DFT results

At the r2SCAN meta-GGA level, YFe2Al (Pmma) (remark: the magnetic order is undecided) shows a largest atomic moment of 2.50 μB, a magnetisation of 0.71 T, a size of the spin polarisation at Fermi level of 9 % and a lead of parallel spins over the best other order of 3 meV per magnetic atom. At the r2SCAN meta-GGA level, TaV2C (P63/mmc) shows a volume of 13 Å³/atom. At the HSE06 with spin-orbit coupling where it matters, at 300 K level, AgSbTeO6 (P-31c) shows a density-of-states mass of the electrons in HSE06 of 0.36 mₑ. According to r2SCAN meta-GGA, Mg3HfCu8 (10-10) (P3m1) has a surface energy of 1.5 J/m2. According to r2SCAN+U, YVO3 (Pnma) has a density of 5.53 g/cm³. At the r2SCAN+rVV10 level, LaAuSb2 (P4/nmm) shows a formation energy of -0.9 eV/atom. According to r2SCAN meta-GGA, CuVO2 (R-3m) (remark: the magnetic order is undecided) has a largest atomic moment of 1.44 μB and a magnetisation of 0.00 T. At the r2SCAN meta-GGA level, Cu16Zn8Sn7RuSe24S8 (P1) shows a density of 5.46 g/cm³, an energy above competing phases of 38 meV/atom and a cohesive energy of 3.41 eV/atom. According to r2SCAN meta-GGA, Ti5VFe4 (P4/mmm) has a formation energy of -0.2 eV/atom. At the r2SCAN meta-GGA level, Hf2ZrAl (P63/mmc) shows a bulk modulus of 99 GPa. According to r2SCAN meta-GGA, CaPdPb (P-62m) has a bulk modulus of 65 GPa. At the DFT (PBEsol) level, ScTi2N3 (P-3m1) shows a volume of 10 Å³/atom. According to r2SCAN+rVV10, TbSbTe3 (01-18) (R3m) has a surface energy of 0.5 J/m2. According to DFT (PBEsol), Ba16Hf7WO32 (P4/mmm) has a formation energy of -3.1 eV/atom. According to r2SCAN meta-GGA, CoGa7Al24N32 (Cm) has a density of 4.00 g/cm³, an energy above competing phases of 27 meV/atom and a cohesive energy of 5.46 eV/atom. At the r2SCAN meta-GGA level, MgNiGa4 (Cmcm) shows a net magnetic moment of 0.0 μB/atom.